{"compound": "ZnO", "system": "+2.4% biaxial strain in the (10-10) plane", "method": "Tersoff (force field)", "energy difference ΔE with respect to the unstrained lattice [meV per atom]": 9.489, "average in-plane stress (tensile positive) [GPa]": 5.350}
{"compound": "CoGe2", "space_group": "C2/m", "method": "r2SCAN meta-GGA", "cell volume per atom [Å³/atom]": 14.3}
{"compound": "Zn2SiTe4", "space_group": "I-42m", "method": "r2SCAN meta-GGA", "minimum optical phonon frequency ω_min at the Γ point (imaginary modes negative) [cm⁻¹]": 59.68}
{"compound": "Ca2GeS3", "space_group": "C2/c", "method": "BLYP", "calculated smallest direct gap [eV]": 2.387}
{"compound": "Si2H4O2SSe", "space_group": "Pc", "system": "at 1 GPa", "method": "rVV10", "conduction-band effective mass [m_0]": 0.84}
{"compound": "Ga5InAg", "space_group": "P4/mmm", "method": "HSE06 hybrid DFT", "cell volume per atom [Å³/atom]": 20.4}
{"compound": "NiZrGe", "space_group": "Pnma", "system": "+2% uniaxial strain along [010], other dimensions held", "method": "r2SCAN meta-GGA", "average DOS within approximately ±0.4 eV of the Fermi level [states/eV per atom]": 0.464, "energy difference ΔE with respect to the unstrained lattice [meV per atom]": 4.782, "uniaxial stress (+ tensile, − compressive) [GPa]": 4.933}
{"compound": "KLuO2", "space_group": "P63/mmc", "system": "at 20 GPa", "method": "WC", "calculated smallest direct gap [eV]": 3.910}